Relaxed structures from a DFT study of these cases:
- an N dangling bond (backed by three Ga) with O in place of the N near the interface of Al2SiO5 on GaN(0001)
- an N dangling bond (backed by three Ga) near the interface of Al2SiO5 on GaN(0001)

They can include metastable forms and reference structures, such as a clean host or a free molecule. Learned potentials proposed many of the starting structures, and made any amorphous part.

A periodic cell (Al30Ga75H3N74O77Si15), relaxed in r2SCAN:
274
Lattice="11.4785 0 0 -0.4415 11.47 0 0.5053 -0.5656 23.5528" pbc="T T T"
N 3.589 0.922 0.028
N 7.252 8.629 0.038
N 0.978 10.139 0.036
N 0.452 1.65 0.061
N 2.696 3.96 0.088
N 8.08 5.554 0.074
N 10.284 7.867 0.058
O 9.389 10.879 0.218
Ga 8.467 0.716 0.498
Ga 5.389 1.494 0.5
Ga 7.576 3.731 0.547
Ga 3.642 7.535 0.539
Ga 4.512 4.517 0.582
Ga 1.42 5.295 0.632
Ga 9.879 6.014 0.608
Ga 6.706 6.836 0.62
Ga 5.849 9.837 0.564
Ga 2.813 10.553 0.588
Ga 2.241 2.187 0.688
Ga 10.687 3.005 0.65
Ga 0.589 8.331 0.656
Ga 8.944 9.089 0.726
Ga -0.327 11.378 0.738
N 8.469 0.691 2.484
N 5.397 1.446 2.48
N 7.601 3.742 2.514
N 3.62 7.561 2.535
N 5.85 9.881 2.53
N 2.293 2.191 2.613
N 10.692 2.979 2.595
N 4.513 4.499 2.552
N 1.43 5.294 2.583
N 9.83 6.041 2.567
N 6.728 6.813 2.578
N 0.566 8.332 2.59
N 8.951 9.097 2.643
N 2.759 10.617 2.552
N -0.336 11.379 2.651
Ga 6.716 0.188 3.172
Ga 3.645 0.923 3.196
Ga 8.911 2.469 3.176
Ga 5.836 3.229 3.162
Ga 2.754 3.996 3.195
Ga 11.145 4.768 3.215
Ga 8.05 5.528 3.179
Ga 4.951 6.289 3.17
Ga 1.888 7.061 3.234
Ga 10.279 7.816 3.235
Ga 7.16 8.594 3.208
Ga 4.082 9.34 3.177
Ga 1.01 10.112 3.244
Ga 9.352 10.899 3.218
Ga 0.532 1.703 3.258
N 6.722 0.182 5.134
N 8.927 2.464 5.133
N 5.837 3.231 5.122
N 8.051 5.525 5.139
N 4.951 6.29 5.131
N 4.075 9.351 5.143
N 3.633 0.93 5.156
N 0.541 1.696 5.202
N 2.747 3.988 5.154
N 11.147 4.76 5.161
N 1.873 7.061 5.181
N 10.273 7.829 5.181
N 7.16 8.594 5.16
N 0.993 10.119 5.19
N 9.368 10.891 5.169
Ga 11.576 -0.091 5.831
Ga 8.486 0.689 5.794
Ga 5.394 1.455 5.779
Ga 2.315 2.209 5.814
Ga 10.69 2.978 5.79
Ga 7.601 3.738 5.766
Ga 4.514 4.51 5.771
Ga 1.436 5.271 5.796
Ga 9.821 6.036 5.779
Ga 6.712 6.8 5.769
Ga 3.648 7.567 5.796
Ga 0.56 8.34 5.832
Ga 8.929 9.101 5.796
Ga 5.832 9.866 5.79
Ga 2.76 10.618 5.823
N 8.499 0.687 7.744
N 5.383 1.462 7.727
N 10.698 2.977 7.741
N 7.602 3.733 7.721
N 4.505 4.511 7.725
N 1.438 5.274 7.745
N 9.833 6.037 7.722
N 6.706 6.797 7.72
N 3.647 7.563 7.743
N 5.828 9.868 7.744
N 11.569 -0.097 7.798
N 2.308 2.203 7.784
N 0.571 8.356 7.785
N 8.933 9.093 7.75
N 2.75 10.614 7.788
Ga 6.718 0.196 8.345
Ga 8.053 5.534 8.31
Ga 3.643 0.921 8.413
Ga 0.524 1.696 8.396
Ga 8.937 2.473 8.376
Ga 5.823 3.248 8.363
Ga 2.755 4.004 8.395
Ga 11.154 4.759 8.361
Ga 4.946 6.28 8.402
Ga 1.893 7.056 8.394
Ga 10.276 7.823 8.367
Ga 7.157 8.58 8.363
Ga 4.072 9.326 8.429
Ga 9.35 10.867 8.428
Ga 0.992 10.137 8.476
N 8.074 5.548 10.238
N 6.712 0.226 10.268
N 8.948 2.49 10.337
N 5.814 3.265 10.311
N 11.169 4.754 10.313
N 1.899 7.053 10.328
N 10.308 7.812 10.305
N 7.145 8.568 10.304
N 3.639 0.912 10.385
N 0.503 1.691 10.362
N 2.743 4.004 10.365
N 4.939 6.258 10.362
N 4.072 9.297 10.382
N 9.31 10.856 10.409
N 0.98 10.169 10.493
Ga 5.404 1.465 10.938
Ga 2.288 2.203 10.889
Ga 7.598 3.794 10.853
Ga 9.832 6.039 10.858
Ga 6.717 6.778 10.892
Ga 0.582 8.32 10.949
Ga 5.846 9.883 10.899
Ga 8.439 0.713 10.965
Ga 10.699 3.005 10.981
Ga 4.501 4.507 11.049
Ga 1.435 5.299 10.965
Ga 8.911 9.016 11.011
Ga 11.487 -0.066 11.053
Ga 3.641 7.523 11.118
Ga 2.817 10.588 11.12
H 9.027 8.655 12.491
O 6.013 10.352 12.607
O 7.57 3.832 12.702
O 9.792 5.676 12.705
O 6.837 6.408 12.679
O 8.348 1.087 12.835
O 5.454 1.817 12.799
O 2.233 2.091 12.751
O 0.956 8.178 12.76
O 11.087 0.372 12.908
O 11.099 3.157 12.889
O 4.16 4.163 12.92
O 1.187 5.452 12.868
O 3.57 7.077 12.898
O 3.308 10.426 12.886
Al 7.11 2.263 13.41
Al 0.615 1.778 13.518
Al 11.139 4.833 13.493
Al 8.189 5.431 13.508
Al 3.865 2.239 13.606
Al 2.153 6.658 13.796
Al 9.504 0.183 13.888
O 8.137 10.094 14.016
Si 6.45 10.082 14.097
Si 0.55 8.823 14.188
Al 6.349 7.046 14.284
O 1.331 10.21 14.441
Si 2.873 10.793 14.38
Si 4.278 4.764 14.453
O 10.492 8.89 14.484
O 3.462 0.891 14.644
O 8.125 7.037 14.62
O 5.937 8.654 14.625
O 8.754 4.478 14.88
O 5.561 5.599 14.851
Al 8.833 8.635 14.853
O 7.106 2.408 15.081
O 4.086 3.251 15.14
O 2.95 5.515 15.106
O 1.156 7.544 15.087
O 6.473 -0.275 15.159
O 0.787 1.731 15.192
O 11.193 5.248 15.27
O 9.726 0.755 15.468
O 3.551 10.276 15.844
Si 9.761 4.757 16.034
Al 0.097 6.757 16.437
O 8.621 9.234 16.425
Al 1.061 0.829 16.577
Si 6.671 2.445 16.576
Al 5.611 -0.37 16.65
O 5.305 1.527 16.843
Al 3.627 2.407 16.756
O 10.105 3.371 16.861
O 0.76 10.581 16.875
Al 9.492 1.371 17.014
O 1.77 3.518 16.977
Al 2.778 5.052 16.971
O 9.694 6.115 16.96
O 6.609 3.899 17.222
O 2.687 0.984 17.303
O 1.462 6.187 17.425
O 11.154 8.153 17.403
Al 2.654 10.642 17.392
O 7.773 1.611 17.523
Al 11.712 3.245 17.711
O 3.892 6.623 17.697
O 6.708 6.793 17.732
O 4.009 3.896 17.752
Si 8.14 9.705 17.837
O 6.527 10.135 17.759
O 11.305 1.393 17.885
Si 0.388 9.427 17.973
O 9.36 -0.276 18.236
Al 8.429 6.741 18.23
O 2.023 9.061 18.196
O 4.207 10.813 18.215
Si 5.32 6.911 18.527
Al 2.41 7.331 18.453
Al 5.564 4.092 18.596
O 8.439 8.45 18.831
O 11.313 4.106 19.17
Al 5.439 10.078 19.223
O 11.242 10.197 19.211
Al 10.742 0.145 19.26
O 8.819 5.313 19.274
O 4.968 8.314 19.289
Al 7.535 1.729 19.38
O 9.156 2.547 19.443
O 6.198 2.822 19.639
O 5.387 5.595 19.553
Si 9.753 4.091 19.666
O 7.076 0.084 19.956
O 2.071 6.956 20.055
O 10.681 0.911 20.895
O 5.343 10.036 21.091
O 1.755 -0.368 21.294
O 7.663 1.966 21.343
O 1.411 2.562 21.319
O 10.113 3.81 21.295
O 2.328 4.723 21.311
O 9.388 7.295 21.293
O 8.038 9.868 21.325
O 4.609 2.607 21.417
O 6.364 7.501 21.354
O 0.245 8.639 21.43
O 2.928 9.041 21.373
Al 9.435 2.133 21.534
Si 6.24 2.931 21.511
O 6.699 4.474 21.502
Al 5.679 5.878 21.506
O 0.276 6.021 21.476
Si 2.427 6.352 21.498
O 4.059 6.679 21.506
Al 4.613 8.439 21.526
Si 6.756 10.809 21.474
Al 0.457 4.23 21.569
Al 7.945 8.159 21.684
Al 0.819 0.979 21.755
Al 3.047 3.199 21.793
Si 10.874 7.323 21.848
Si 1.514 9.593 21.808
H 4.045 0.358 22.56
H 8.549 5.001 22.606
N 7.194 -0.345 23.258
N 9.475 1.916 23.43
N 6.318 2.69 23.419
N 2.318 6.521 23.372
N 11.692 4.171 23.515
N 5.483 5.719 23.531
N 4.631 8.739 23.497

A periodic cell (Al30Ga75H3N74O77Si15, charge +2), relaxed in r2SCAN:
274
Lattice="11.4785 0 0 -0.4415 11.47 0 0.5053 -0.5656 23.5528" pbc="T T T"
N 3.608 0.927 0.045
N 7.28 8.612 -0.001
N 1.011 10.146 0.035
N 0.47 1.658 0.063
N 2.709 3.96 0.11
N 8.092 5.549 0.055
N 10.319 7.867 0.051
O 9.417 10.88 0.21
N 4.98 6.277 0.343
Ga 8.504 0.727 0.487
Ga 5.412 1.474 0.507
Ga 7.588 3.72 0.54
Ga 9.899 6.018 0.617
Ga 6.781 6.855 0.638
Ga 3.612 7.587 0.567
Ga 5.909 9.851 0.57
Ga 2.826 10.582 0.619
Ga 2.251 2.182 0.707
Ga 10.705 3.01 0.656
Ga 4.492 4.452 0.675
Ga 1.443 5.303 0.658
Ga 0.609 8.346 0.673
Ga 8.97 9.096 0.707
Ga -0.304 11.385 0.738
N 8.489 0.697 2.475
N 5.416 1.441 2.488
N 7.615 3.745 2.513
N 5.878 9.882 2.53
N 2.305 2.192 2.628
N 10.708 2.985 2.598
N 4.518 4.489 2.627
N 1.445 5.298 2.602
N 9.842 6.046 2.568
N 6.751 6.818 2.602
N 3.637 7.574 2.565
N 0.582 8.338 2.6
N 8.966 9.1 2.627
N 2.777 10.62 2.569
N -0.317 11.38 2.651
Ga 6.742 0.193 3.177
Ga 3.662 0.93 3.213
Ga 8.929 2.471 3.179
Ga 5.864 3.214 3.185
Ga 2.745 3.989 3.234
Ga 11.154 4.77 3.226
Ga 8.072 5.518 3.194
Ga 4.969 6.293 3.199
Ga 10.289 7.822 3.24
Ga 7.186 8.609 3.222
Ga 4.111 9.362 3.195
Ga 9.369 10.903 3.215
Ga 0.541 1.703 3.267
Ga 1.89 7.064 3.255
Ga 1.024 10.118 3.26
N 6.733 0.182 5.135
N 8.934 2.467 5.133
N 5.847 3.23 5.137
N 8.058 5.53 5.149
N 4.961 6.296 5.149
N 3.643 0.932 5.167
N 0.547 1.699 5.206
N 2.749 3.99 5.179
N 11.152 4.765 5.168
N 1.882 7.067 5.193
N 10.28 7.833 5.184
N 7.171 8.596 5.167
N 4.088 9.355 5.152
N 1.002 10.123 5.199
N 9.375 10.892 5.166
Ga 11.581 -0.087 5.838
Ga 8.495 0.692 5.798
Ga 5.403 1.452 5.791
Ga 2.318 2.205 5.83
Ga 10.695 2.981 5.798
Ga 7.611 3.738 5.778
Ga 4.521 4.511 5.786
Ga 1.437 5.276 5.813
Ga 9.828 6.043 5.79
Ga 6.721 6.805 5.786
Ga 3.655 7.574 5.815
Ga 0.564 8.347 5.843
Ga 8.94 9.106 5.805
Ga 5.843 9.872 5.803
Ga 2.765 10.623 5.836
N 8.5 0.689 7.745
N 5.388 1.46 7.734
N 10.699 2.978 7.743
N 7.605 3.736 7.726
N 4.506 4.513 7.732
N 9.832 6.042 7.73
N 6.708 6.803 7.733
N 11.572 -0.097 7.799
N 2.309 2.202 7.79
N 1.438 5.279 7.754
N 3.647 7.568 7.754
N 0.569 8.358 7.792
N 8.934 9.095 7.758
N 5.832 9.868 7.753
N 2.753 10.614 7.796
Ga 8.053 5.534 8.322
Ga 6.723 0.197 8.359
Ga 3.646 0.923 8.422
Ga 0.525 1.696 8.403
Ga 8.939 2.474 8.383
Ga 5.825 3.247 8.369
Ga 2.754 4.004 8.4
Ga 11.153 4.759 8.368
Ga 4.945 6.282 8.412
Ga 1.891 7.06 8.407
Ga 10.275 7.826 8.379
Ga 7.159 8.585 8.38
Ga 4.075 9.33 8.446
Ga 9.353 10.873 8.428
Ga 0.994 10.138 8.486
N 8.066 5.548 10.244
N 6.71 0.224 10.282
N 8.943 2.49 10.339
N 5.809 3.264 10.31
N 11.16 4.754 10.312
N 1.889 7.059 10.336
N 10.302 7.811 10.32
N 7.144 8.573 10.325
N 3.636 0.917 10.385
N 0.498 1.689 10.363
N 2.734 4.005 10.361
N 4.931 6.264 10.364
N 4.069 9.303 10.396
N 9.305 10.859 10.4
N 0.975 10.167 10.498
Ga 5.399 1.466 10.947
Ga 2.28 2.206 10.89
Ga 7.59 3.791 10.86
Ga 9.823 6.034 10.866
Ga 6.709 6.778 10.902
Ga 5.838 9.889 10.927
Ga 8.439 0.715 10.974
Ga 10.693 3.003 10.981
Ga 4.494 4.508 11.041
Ga 1.426 5.3 10.963
Ga 0.577 8.324 10.971
Ga 8.909 9.031 11.01
Ga 11.479 -0.067 11.056
Ga 3.633 7.527 11.127
Ga 2.807 10.6 11.124
H 9.061 8.719 12.504
O 5.979 10.348 12.642
O 7.552 3.821 12.704
O 9.772 5.665 12.706
O 6.812 6.399 12.684
O 8.34 1.07 12.842
O 5.446 1.81 12.805
O 2.222 2.075 12.751
O 1.157 5.467 12.85
O 0.92 8.184 12.791
O 11.063 0.356 12.902
O 11.09 3.148 12.881
O 4.147 4.16 12.892
O 3.538 7.09 12.901
O 3.281 10.486 12.893
Al 7.106 2.252 13.417
Al 0.596 1.761 13.504
Al 11.127 4.824 13.481
Al 8.167 5.429 13.502
Al 3.856 2.243 13.594
Al 2.103 6.686 13.782
Al 9.489 0.159 13.899
O 8.103 10.072 14.042
Si 6.414 10.063 14.132
Si 0.511 8.841 14.22
Al 6.33 7.038 14.293
Si 4.238 4.776 14.419
O 1.297 10.233 14.442
Si 2.834 10.824 14.387
O 10.455 8.923 14.534
O 8.11 7.037 14.61
O 5.895 8.635 14.649
O 3.445 0.924 14.684
O 8.684 4.473 14.882
O 5.51 5.609 14.85
Al 8.799 8.628 14.902
O 2.884 5.497 15.046
O 7.122 2.331 15.095
O 4.067 3.264 15.115
O 1.109 7.552 15.112
O 6.454 -0.31 15.216
O 0.729 1.669 15.177
O 11.16 5.221 15.254
O 9.697 0.692 15.5
O 3.504 10.279 15.841
Si 9.725 4.727 16.007
Al 11.527 6.736 16.451
O 8.517 9.17 16.486
Al 0.966 0.76 16.563
Si 6.638 2.413 16.572
Al 5.528 -0.339 16.661
Al 3.52 2.36 16.67
O 5.253 1.519 16.846
O 10.053 3.331 16.817
O 1.713 3.472 16.857
Al 2.699 5.007 16.875
O 9.675 6.088 16.938
O 0.678 10.517 16.878
Al 9.439 1.348 17.03
O 6.533 3.884 17.173
O 2.604 0.939 17.279
O 1.428 6.152 17.414
Al 2.569 10.61 17.374
O 3.857 6.586 17.477
O 6.733 6.819 17.538
O 11.089 8.1 17.47
O 7.735 1.649 17.589
Al 11.673 3.218 17.637
O 3.897 3.845 17.714
O 11.262 1.377 17.881
Si 8.103 9.701 17.903
O 6.504 10.191 17.89
Si 0.333 9.385 18.008
O 9.35 -0.3 18.241
Al 8.428 6.757 18.165
Si 5.298 6.897 18.221
O 1.979 9.021 18.187
O 4.125 10.782 18.208
Al 2.429 7.298 18.384
Al 5.448 4.024 18.497
O 8.376 8.421 18.89
O 11.316 4.182 19.041
O 4.885 8.196 19.102
Al 5.285 9.896 19.141
O 11.217 10.187 19.243
Al 10.716 0.144 19.276
O 8.787 5.349 19.276
O 5.368 5.614 19.311
Al 7.553 1.927 19.448
O 9.209 2.615 19.441
Si 9.801 4.165 19.625
O 6.144 2.954 19.692
O 2.233 6.932 20.017
O 7.375 0.363 20.228
O 10.687 0.954 20.896
O 5.462 10.018 20.947
Al 5.601 6.032 21.01
O 1.765 -0.345 21.295
O 1.429 2.581 21.338
O 10.217 3.896 21.253
O 2.423 4.713 21.33
O 9.472 7.238 21.286
O 6.393 7.541 21.275
O 8.125 9.829 21.345
O 7.716 2.47 21.393
O 0.322 8.634 21.415
O 2.993 9.116 21.36
Al 9.468 2.232 21.514
O 4.592 2.418 21.465
O 0.454 6.065 21.493
Si 2.422 6.345 21.5
Si 6.866 10.798 21.457
Si 6.143 2.995 21.589
Al 0.529 4.236 21.606
O 4.097 6.72 21.593
Al 8.016 8.124 21.619
Al 4.636 8.512 21.631
O 6.181 4.619 21.722
Al 0.819 0.996 21.753
Al 3.084 3.163 21.812
Si 1.558 9.626 21.807
Si 10.952 7.33 21.85
H 4.065 0.386 22.577
H 8.6 5.022 22.587
N 7.229 -0.355 23.245
N 9.497 1.933 23.416
N 2.347 6.534 23.398
N 6.302 2.694 23.474
N 11.719 4.186 23.529
N 4.669 8.772 23.528

A periodic cell (Al30Ga75H3N74O77Si15, charge +1, net moment 1 μB), relaxed in r2SCAN:
274
Lattice="11.4785 0 0 -0.4415 11.47 0 0.5053 -0.5656 23.5528" pbc="T T T"
N 3.611 0.922 0.044
N 8.098 5.541 0.047
N 10.321 7.861 0.048
N 1.014 10.14 0.034
N 0.473 1.651 0.06
N 2.713 3.954 0.102
O 9.421 10.874 0.205
N 4.98 6.28 0.354
Ga 8.505 0.72 0.488
Ga 5.416 1.468 0.507
Ga 7.588 3.715 0.54
Ga 9.902 6.01 0.617
Ga 6.793 6.85 0.645
Ga 3.606 7.589 0.586
Ga 5.912 9.842 0.575
Ga 2.83 10.578 0.623
Ga 2.254 2.179 0.707
Ga 10.708 3.004 0.656
Ga 4.497 4.44 0.673
Ga 1.449 5.297 0.657
Ga 0.612 8.339 0.672
Ga 8.972 9.09 0.709
Ga -0.301 11.379 0.739
N 8.492 0.691 2.473
N 5.419 1.435 2.486
N 7.617 3.74 2.51
N 5.88 9.875 2.531
N 2.308 2.188 2.626
N 10.71 2.98 2.595
N 4.521 4.481 2.616
N 1.45 5.295 2.598
N 9.845 6.04 2.565
N 6.759 6.813 2.594
N 3.632 7.574 2.564
N 0.583 8.334 2.597
N 8.969 9.095 2.626
N 2.779 10.616 2.569
N -0.315 11.375 2.649
Ga 6.743 0.185 3.18
Ga 3.665 0.926 3.215
Ga 8.929 2.467 3.179
Ga 5.863 3.213 3.187
Ga 2.754 3.988 3.235
Ga 11.159 4.767 3.225
Ga 8.072 5.516 3.197
Ga 4.971 6.289 3.191
Ga 10.292 7.817 3.241
Ga 7.187 8.597 3.227
Ga 4.11 9.351 3.202
Ga 9.371 10.896 3.217
Ga 0.544 1.699 3.268
Ga 1.897 7.062 3.26
Ga 1.026 10.113 3.261
N 6.737 0.178 5.136
N 8.938 2.461 5.131
N 5.852 3.224 5.136
N 8.063 5.522 5.146
N 4.963 6.292 5.142
N 3.646 0.929 5.166
N 0.551 1.694 5.205
N 2.752 3.986 5.178
N 11.156 4.76 5.165
N 1.883 7.062 5.194
N 10.283 7.828 5.181
N 7.174 8.593 5.168
N 4.091 9.353 5.155
N 1.005 10.118 5.198
N 9.379 10.887 5.166
Ga 11.584 -0.093 5.839
Ga 8.499 0.687 5.799
Ga 5.409 1.449 5.791
Ga 2.323 2.203 5.829
Ga 10.699 2.976 5.797
Ga 7.615 3.733 5.779
Ga 4.526 4.508 5.781
Ga 1.441 5.272 5.813
Ga 9.831 6.037 5.789
Ga 6.725 6.799 5.782
Ga 3.659 7.569 5.811
Ga 0.568 8.341 5.844
Ga 8.941 9.1 5.807
Ga 5.848 9.866 5.807
Ga 2.771 10.618 5.838
N 8.503 0.685 7.746
N 5.391 1.456 7.734
N 10.702 2.975 7.743
N 7.609 3.732 7.726
N 4.51 4.511 7.729
N 9.836 6.038 7.727
N 6.712 6.799 7.728
N 11.573 -0.1 7.8
N 2.311 2.2 7.789
N 1.44 5.277 7.754
N 3.651 7.566 7.753
N 0.572 8.357 7.791
N 8.937 9.091 7.757
N 5.835 9.867 7.756
N 2.755 10.612 7.797
Ga 8.056 5.533 8.317
Ga 6.725 0.193 8.359
Ga 3.648 0.921 8.418
Ga 0.527 1.693 8.4
Ga 8.941 2.47 8.38
Ga 5.828 3.245 8.364
Ga 2.757 4.003 8.394
Ga 11.155 4.758 8.364
Ga 4.95 6.281 8.405
Ga 1.894 7.061 8.402
Ga 10.279 7.823 8.377
Ga 7.163 8.58 8.379
Ga 4.078 9.328 8.444
Ga 9.354 10.866 8.431
Ga 0.995 10.135 8.484
N 8.069 5.546 10.242
N 6.713 0.222 10.283
N 8.946 2.486 10.339
N 5.813 3.26 10.307
N 11.163 4.751 10.311
N 1.893 7.059 10.335
N 10.306 7.81 10.314
N 7.146 8.57 10.322
N 3.639 0.917 10.383
N 0.501 1.686 10.363
N 2.737 4.003 10.358
N 4.934 6.262 10.36
N 4.071 9.303 10.397
N 9.308 10.854 10.404
N 0.978 10.166 10.499
Ga 5.404 1.464 10.941
Ga 2.285 2.203 10.885
Ga 7.594 3.789 10.852
Ga 9.827 6.036 10.857
Ga 6.713 6.777 10.893
Ga 5.846 9.884 10.924
Ga 8.443 0.711 10.97
Ga 10.696 3.001 10.974
Ga 4.499 4.507 11.029
Ga 1.43 5.299 10.952
Ga 0.578 8.321 10.964
Ga 8.914 9.02 11.021
Ga 11.481 -0.071 11.052
Ga 3.639 7.525 11.119
Ga 2.812 10.599 11.117
H 9.054 8.697 12.507
O 5.976 10.345 12.64
O 2.227 2.074 12.75
O 7.555 3.823 12.7
O 9.775 5.664 12.702
O 6.814 6.399 12.68
O 8.343 1.073 12.841
O 5.448 1.811 12.804
O 1.162 5.469 12.843
O 0.927 8.187 12.792
O 11.066 0.357 12.903
O 11.094 3.148 12.881
O 4.15 4.163 12.885
O 3.544 7.094 12.899
O 3.279 10.511 12.894
Al 7.108 2.254 13.41
Al 0.599 1.76 13.501
Al 11.133 4.825 13.47
Al 8.17 5.431 13.494
Al 3.86 2.248 13.587
Al 2.104 6.693 13.771
Al 9.489 0.163 13.899
O 8.105 10.082 14.046
Si 6.42 10.066 14.128
Si 0.517 8.845 14.22
Al 6.335 7.041 14.285
Si 4.24 4.783 14.409
O 1.302 10.238 14.446
Si 2.837 10.836 14.388
O 10.464 8.925 14.543
O 8.114 7.039 14.605
O 3.451 0.937 14.697
O 5.904 8.638 14.652
O 5.509 5.618 14.847
O 8.68 4.477 14.88
Al 8.801 8.634 14.887
O 2.883 5.498 15.038
O 7.123 2.332 15.089
O 4.073 3.271 15.107
O 1.115 7.555 15.111
O 6.452 -0.308 15.213
O 0.743 1.663 15.171
O 11.161 5.223 15.245
O 9.701 0.697 15.499
O 3.506 10.284 15.841
Si 9.728 4.728 15.998
Al 11.532 6.736 16.444
O 8.527 9.166 16.48
Al 0.967 0.754 16.557
Al 3.523 2.349 16.649
Si 6.64 2.409 16.566
Al 5.532 -0.343 16.659
O 5.254 1.515 16.84
O 10.056 3.331 16.806
O 1.712 3.472 16.842
Al 2.702 5.001 16.864
O 9.681 6.087 16.933
O 0.682 10.511 16.88
Al 9.439 1.346 17.028
O 6.532 3.88 17.165
O 2.603 0.935 17.28
O 1.431 6.148 17.407
Al 2.573 10.609 17.375
O 3.859 6.578 17.466
O 6.739 6.812 17.53
O 11.096 8.094 17.474
O 7.735 1.642 17.583
Al 11.675 3.214 17.624
O 3.894 3.834 17.703
O 11.264 1.374 17.875
Si 8.108 9.695 17.895
O 6.508 10.183 17.883
Si 0.339 9.38 18.01
O 9.353 -0.305 18.238
Al 8.433 6.751 18.16
Si 5.302 6.888 18.208
O 1.985 9.016 18.188
O 4.131 10.778 18.209
Al 2.434 7.29 18.381
Al 5.445 4.01 18.49
O 8.381 8.415 18.881
O 11.32 4.176 19.029
O 4.889 8.189 19.084
Al 5.292 9.888 19.138
O 11.22 10.185 19.241
Al 10.719 0.142 19.272
O 8.793 5.34 19.268
O 5.368 5.605 19.296
Al 7.555 1.918 19.447
O 9.214 2.605 19.422
Si 9.806 4.153 19.616
O 6.14 2.935 19.677
O 2.236 6.922 20.012
O 7.369 0.349 20.22
O 10.691 0.949 20.893
O 5.463 10.004 20.944
Al 5.611 6.019 20.995
O 10.222 3.883 21.242
O 1.769 -0.354 21.293
O 1.433 2.574 21.333
O 2.425 4.706 21.325
O 9.474 7.236 21.281
O 6.399 7.53 21.265
O 8.126 9.821 21.337
O 7.723 2.462 21.374
O 0.325 8.626 21.413
O 2.995 9.103 21.358
Al 9.471 2.224 21.516
O 4.594 2.41 21.457
O 0.449 6.055 21.486
Si 2.435 6.339 21.497
Si 6.866 10.789 21.454
Si 6.147 2.993 21.584
Al 0.533 4.231 21.606
O 4.109 6.708 21.589
Al 8.017 8.117 21.624
Al 4.639 8.499 21.637
O 6.181 4.609 21.71
Al 0.825 0.989 21.751
Al 3.088 3.157 21.809
Si 10.954 7.321 21.848
Si 1.562 9.617 21.807
H 4.069 0.382 22.576
H 8.603 5.013 22.58
N 7.231 -0.362 23.24
N 9.5 1.925 23.413
N 2.349 6.53 23.389
N 6.308 2.683 23.462
N 11.723 4.179 23.525
N 7.789 8.042 23.548
N 4.672 8.768 23.526
